First-principles data

| Crystal | Symmetry | Case | Functional | Remark | Result |
|---|---|---|---|---|---|
| NbTiHfN3 | I4mm | - | LAK | - | mean density of states in a window of roughly ±0.2 eV centred on EF 0.340 states/eV per atom |
| NbTaS5 | I4mm | - | PBEsol | - | mean density of states in a window of roughly ±0.2 eV centred on EF 0.437 states/eV per atom |
| tellurium | Pm-3m | - | PBE+SOC | - | mean density of states in a window of roughly ±0.2 eV centred on EF 0.579 states/eV per atom; average Fermi velocity 14.27 10⁵ m/s |
| Sn2Cu3Au3 | Amm2 | +3% shear strain between [010] and [100] | PBEsol | - | mean density of states in a window of roughly ±0.2 eV centred on EF 0.273 states/eV per atom; strain energy 1.719 meV atom⁻¹; shear stress 1.009 GPa |
| ordered Hf0.5Ti0.5Si | Pmc21 | - | LDA | - | mean density of states in a window of roughly ±0.2 eV centred on EF 0.283 states/eV per atom |
| Ge2SbGaTe5 | P3m1 | +3% biaxial strain in the (0001) plane | r2SCAN+rVV10 | doubtful | mean density of states in a window of roughly ±0.2 eV centred on EF 0.147 states/eV per atom |
| silicon carbide | Pmma | - | optB88-vdW | - | mean density of states in a window of roughly ±0.2 eV centred on EF 0.233 states/eV per atom; average Fermi velocity 7.175 10⁵ m/s |
| Pt3Al | Pm-3m | +3% uniaxial strain along [110], other dimensions held | PBEsol | - | mean density of states in a window of roughly ±0.2 eV centred on EF 0.682 states/eV per atom; average Fermi velocity 3.775 10⁵ m/s; strain energy 13.90 meV atom⁻¹; uniaxial stress σ (positive in tension) 10.42 GPa |
| Al5Rh | Amm2 | +3% uniaxial strain along [010] | PBEsol | - | mean density of states in a window of roughly ±0.2 eV centred on EF 0.398 states/eV per atom; strain energy 5.738 meV atom⁻¹; uniaxial stress σ (positive in tension) 3.869 GPa |
| CdLi3 | Fm-3m | -1.5% uniaxial strain along [111] | PBEsol | doubtful: the k-mesh, or the interpolation on it, may be too coarse | mean density of states in a window of roughly ±0.2 eV centred on EF 0.443 states/eV per atom; average Fermi velocity 7.807 10⁵ m/s |
| VRb4S4 | P-43m | +2% biaxial strain in the (110) plane | r²SCAN | - | mean density of states in a window of roughly ±0.2 eV centred on EF 0.581 states/eV per atom; degree of spin polarisation around EF 100 %; maximum spin magnetic moment on a single atom 1.081 μB |
| AgPb3 | Pm-3m | - | LDA | - | mean density of states in a window of roughly ±0.2 eV centred on EF 0.584 states/eV per atom |
| NiCoFeMn | Pmm2 | - | LDA | doubtful: the run may have ended in a false, metastable or unconverged electronic or spin state | mean density of states in a window of roughly ±0.2 eV centred on EF 1.962 states/eV per atom; average Fermi velocity 1.932 10⁵ m/s; maximum spin magnetic moment on a single atom 0.001 μB |
| CoRu | R-3m | - | PBEsol | not the ground state | mean density of states in a window of roughly ±0.2 eV centred on EF 1.389 states/eV per atom; average Fermi velocity 4.023 10⁵ m/s |
| hcp Ru | P63/mmc | - | LDA | - | mean density of states in a window of roughly ±0.2 eV centred on EF 0.831 states/eV per atom |
| La2PdNiGa4 | Amm2 | +1% uniaxial strain along [010] | LDA | - | mean density of states in a window of roughly ±0.2 eV centred on EF 0.679 states/eV per atom |
| Sn5CuO6 | - | 2D form | PBEsol | - | mean density of states in a window of roughly ±0.2 eV centred on EF 0.067 states/eV per atom |
| HfSeN2S | I-4m2 | - | PBE+SOC | - | mean density of states in a window of roughly ±0.2 eV centred on EF 0.539 states/eV per atom |
| PtZrAs2Br2 | Pm | - | rev-vdW-DF2 | - | mean density of states in a window of roughly ±0.2 eV centred on EF 0.255 states/eV per atom |
| NbHfC2 | P4/mmm | on the lattice of TaNbC2 | PBEsol | - | mean density of states in a window of roughly ±0.2 eV centred on EF 0.289 states/eV per atom; average Fermi velocity 7.148 10⁵ m/s |
| TiWN | Cm | -2.25% biaxial strain in the (001) plane | LAK | - | mean density of states in a window of roughly ±0.2 eV centred on EF 0.312 states/eV per atom |
| SnCr3P | P-421m | - | LDA | doubtful | mean density of states in a window of roughly ±0.2 eV centred on EF 0.621 states/eV per atom; degree of spin polarisation around EF 31.84 %; maximum spin magnetic moment on a single atom 2.425 μB |
| copper monoselenide | Pmmn | - | rVV10 | - | mean density of states in a window of roughly ±0.2 eV centred on EF 0.456 states/eV per atom; average Fermi velocity 5.241 10⁵ m/s |
| NiAl | R-3m | on the lattice of PtAl | LDA | - | mean density of states in a window of roughly ±0.2 eV centred on EF 0.449 states/eV per atom; average Fermi velocity 5.947 10⁵ m/s; maximum spin magnetic moment on a single atom 0.000 μB |